Simulation summary

binary-encounter-Bethe (BEB) theory on G0W0 levels//ωB97X-D3(BJ) run on gaseous Pd(allyl)(OH), name: (allyl)(hydroxo)palladium (remark: not checked against measurements) finished: 10 eV total electron ionisation (EI) cross-section = 0.296 Å², 12 eV total electron ionisation (EI) cross-section = 1.27 Å², 15 eV total electron ionisation (EI) cross-section = 3.17 Å², 20 eV total electron ionisation (EI) cross-section = 6.61 Å², 30 eV total electron ionisation (EI) cross-section = 11.5 Å², 50 eV total electron ionisation (EI) cross-section = 15.7 Å²